First-principles data

Compound & Symmetry & System & Functional & Electron affinity [eV] & lab value \\
\hline
tetragonal Ca$_3$BN$_3$ & P4/mmm, tetragonal & (110)-oriented surface, 5.0 Å thick film & DFT (PBEsol) & 2.01 & - \\
chalcopyrite ZnSnSb$_2$ & - & (110)-oriented surface, 8.9 Å thick film & rev-vdW-DF2 & 4.45 & - \\
B1 MgO & - & (001)-oriented surface, 8.5 Å thick film & SCAN & 1.25 & MgO (Fm-3m): electron affinity 1 eV \\
rhombohedral ordered HgS$_{0.5}$Te$_{0.5}$ & R3m, rhombohedral & (11$\bar{2}$0)-oriented surface, 6.6 Å thick film & DFT-LDA & 4.49 & - \\
triclinic NbSe$_2$Br$_2$ & P$\bar{1}$, triclinic & sheet, 2 monolayers & PBE+D3(BJ) & 4.17 & - \\
ilmenite-type LiNbO$_3$ & - & (0001)-oriented surface, 4.7 Å thick film & DFT (PBEsol) & 2.55 & LiNbO3 (R3c): electron affinity 1.5 eV \\
BiSbSeTe2 & P2/m & sheet, 2 layers & r2SCAN+D3(BJ) & 4.44 & - \\
ordered GaSe$_{0.5}$S$_{0.5}$ & - & As replacing Se ($\mathrm{As_{Se}}$) in a sheet, on 1 of 8 sublattice sites & HSE06 hybrid DFT & 5.41 & - \\